First-principles data

transition-state theory on optB88-vdW//r2SCAN+rVV10 run on bare copper(111), reaction Hf(OiPr)4 → C12H27HfO4* + H* (by C-H scission; Hf(OiPr)4 = tetraisopropoxohafnium) at a full inhibitor layer of aniline (bound by aniline → C6H6N* + ½ H2; 5.4 per nm²), less one molecule per cell,, 1.48 nm² cell, gas at 10 Pa (remark: not checked against measurements; assumes that the H is carried off; with estimated vibrations) finished: log10 of net reaction events per site per second at 150 °C, disregarding competing reactions = -12.7, log10 of net reaction events per site per second at 250 °C, disregarding competing reactions = -11.1, log10 of net reaction events per site per second at 350 °C, disregarding competing reactions = -9.9